{"formula": "lithium tin fluoride Li₂SnF₆", "sg": "P312", "xc": "DFT (r2SCAN)", "ρ [g/cm3]": 4.091, "mean nearest-neighbor separation [angstrom]": 1.996, "lattice constant a [angstrom]": 5.087, "lattice parameter c [angstrom]": 4.467, "⟨d⟩ from the Sn site to its 6 NNs [angstrom]": 1.983}
{"formula": "PdAg₆Au₂In₃ intermetallic", "sg": "P3m1", "xc": "DFT (PBEsol)", "ρ [g/cm3]": 11.64, "mean nearest-neighbor separation [angstrom]": 2.780, "lattice constant a [angstrom]": 4.633, "lattice parameter c [angstrom]": 11.45, "d_avg (Ag site to first-shell neighbours) [angstrom]": 2.938}